Simulation summary

crystal & space group & theory & shear modulus G [GPa] & Young's modulus [GPa] & Poisson's ratio & theoretical density [g/cm3] & modulus of hydrostatic compression [GPa] & universal anisotropy index A^U \\
\hline
CoAs$_{2}$O$_{6}$ & P$\bar{3}$1m & r2SCAN+U & 86.3 & 221 & 0.28 & 5.66 & 157 & 0.74 \\